We ran PW6B95-D3(BJ)//ωB97X-D3(BJ) on the gas-phase reaction MoO2Br2 + SiCl(OSiH3)3 → MoO2BrCl + SiBr(OSiH3)3 (second reactant: a molecular model of a chloride; surface modeled: silica) (remark: not checked against measurements) and found that its 298 K reaction enthalpy is 11.8 kJ mol⁻¹.

We ran ωB97M-V//PBE0-D3(BJ) on the gas-phase reaction Sb(OiPr)3 + NH3 → Sb(NH2)(OiPr)2 + iPrOH (remark: not checked against measurements) and found that its ΔH_298K for the reaction is 35.9 kJ mol⁻¹, its ΔG (298 K, 1 bar) is 24 kJ mol⁻¹, its ΔG (500 K, 1 bar) is 14 kJ mol⁻¹ and its ΔG (700 K, 1 bar) is 2 kJ mol⁻¹.

We ran CCSD(T)//PBE0-D3(BJ) on the gas-phase reaction CH3C(NH)NH2 → CH2C(NH)NH2 + H (remark: not checked against measurements) and found that its ΔH_298K of reaction is 399.7 kJ mol⁻¹.

We ran PBE0-D3(BJ) on the gas-phase reaction NbI5 + NH3 → NbI4(NH2) + HI (remark: not checked against measurements) and found that its ΔH_298K for the reaction is 34.5 kJ mol⁻¹ and its entropy change of the reaction at 298 K and 1 bar is 7 J/(mol K).

We ran CCSD(T)//PBE0-D3(BJ) on the gas-phase reaction SiH3CH3 → CH3 + SiH3 (remark: not checked against measurements) and found that its ΔH_298K of reaction is 366.8 kJ mol⁻¹.

We ran PBE0-D3(BJ) on the gas-phase reaction SiMe3(NEt2) → SiMe3(NHEt) + C2H4 (remark: not checked against measurements) and found that its ΔH_298K for the reaction is 85.6 kJ mol⁻¹ and its entropy change of the reaction at 298 K and 1 bar is 172 J/(mol K).

When the gas-phase reaction Ir(acac)(cod) → Ir(cyclo[CH2CH2CHCHCH2CHCHCH])(acac) + H (acac: acetylacetonate, cod: 1,5-cyclooctadiene) is calculated with ωB97M(2)//PBE0-D3(BJ) (remark: not checked against measurements), the ΔH_298K of reaction is 382.6 kJ mol⁻¹.

When the gas-phase reaction CH3N(CH3)CH2CHCH2 → N(CH3)2 + CH2CHCH2 is calculated with ωB97M-V//PBE0-D3(BJ) (remark: not checked against measurements), the ΔH_298K of reaction is 267.0 kJ mol⁻¹.

We ran ωB97M-V//ωB97X-D3(BJ) on the gas-phase oxidative addition Pt(CH3)2(CO) + SiH4 → PtH(SiH3)(CH3)2(CO) (remark: this method missed its lab check on transition metals' reaction enthalpies; the bond is only partly broken in the product) and found that its 298 K reaction enthalpy is -80.4 kJ mol⁻¹, its ΔG_rxn (100 °C, 1 bar) is -27.0 kJ mol⁻¹, its ΔG_rxn (200 °C, 1 bar) is -12.6 kJ mol⁻¹, its ΔG_rxn (300 °C, 1 bar) is 1.7 kJ mol⁻¹ and its ΔG_rxn (400 °C, 1 bar) is 15.9 kJ mol⁻¹.

We ran r²SCAN-D4//PBE0-D3(BJ) on the gas-phase reaction SiMe3(NiPr2) → SiMe3(NHiPr) + propene (remark: not checked against measurements) and found that its ΔH_298K for the reaction is 52.2 kJ mol⁻¹.

When the gas-phase ligand exchange Pt(MeCp)(CH3)3 + AlCl3 → Pt(CH3)3Cl + Al(MeCp)Cl2 is calculated with r²SCAN-D4//ωB97X-D3(BJ) (remark: not checked against measurements), the 298 K reaction enthalpy is 83.5 kJ mol⁻¹.

When the gas-phase reaction Ru(chd)(CO)2 + B(OH)(OSiH3)2 → RuH(OB(OSiH3)2)(chd)(CO)2 (second reactant: a molecular model of boron's hydroxyl; surface modeled: silica; chd: 1,3-cyclohexadiene) is calculated with r²SCAN-D4//ωB97X-D3(BJ) (remark: not checked against measurements; a species has a lower, rearranged form; the path may end in a higher isomer of the product), the 298 K reaction enthalpy is -32.8 kJ mol⁻¹.